First-principles data

amorphous Si3N4 with 4.3 NH2 and 4.3 NH per nm², reaction N-H* + AlMe2(OiPr) → N-AlMe2* + iPrOH (AlMe2(OiPr) = isopropoxodimethylaluminium), 1.16 nm² cell by HSE06-D3(BJ)//r2SCAN+rVV10 (remark: not checked against measurements; its edge-sharing tetrahedra may be unusually reactive; one patch of a glass that a learned potential made; the slab has a lower form) -> energy of the adsorbed products relative to the separated reactants -1.76 eV, overall energy change of reaction from isolated reactants to isolated products -0.89 eV, product desorption energy 0.87 eV
titanium(III) nitride (TiN) (Fm-3m, no. 225), boron hopping between interstitial positions, B in 2-fold N coordination at the rate-determining saddle point for three-dimensional diffusion by r²SCAN -> vibrational quantum of B for the lower of two modes orthogonal to the reaction coordinate (rigid host) 102 meV, higher vibrational energy ħω of B perpendicular to the migration path (host atoms fixed) 152 meV
vacuum-separated HfO2 (-101) slab containing 8 cation layers and constructed from the monoclinic structure (space group P21/c), biaxially strained by +1.5%, no adsorbates by r2SCAN+rVV10 (remark: the same calculation in HSE06 missed its lab check; the k-mesh can miss a band edge) -> depth of the bulk valence band maximum below the average of the two surface vacuum levels 6.64 eV
CuAu-ordered Ga0.5Al0.5As (P-4m2, no. 115), Ge_As, ordered phase of the alloy by r2SCAN with HSE06 band edges (remark: may be too deep; only probably shallow; this method missed its lab check) -> (0/1−) level relative to the valence band maximum 0.15 eV, (0/1−) level's depth below the conduction band minimum 1.69 eV